Formula	Symmetry	Theory	VB1–VB2 splitting [eV]
Pb3(SeO3)2Cl2	C2/c	r2SCAN meta-GGA	0.17
C11H9ClO4	P21	r2SCAN+rVV10	0.00
scandium vanadate	P2/c	r2SCAN meta-GGA	0.11
cesium holmium sulfide CsHoS2	R-3m	r2SCAN+rVV10	0.00
C13H11N	Pc	r2SCAN+rVV10	0.18
CaSn(PO4)2	P-3	r2SCAN meta-GGA	0.00
FrPb2F5	I4/mmm	r2SCAN+rVV10	0.03
potassium gallium bromide KGa3Br8	C2/m	r2SCAN+rVV10	0.43
Fr2NaHoCl6	Fm-3m	r2SCAN+rVV10	0.00
LiSi2N3	Cmc21	r2SCAN meta-GGA	0.00
orthorhombic magnesium silicon nitride	-	r2SCAN meta-GGA	0.00
TlNb2PS10	Pc	r2SCAN+rVV10	0.00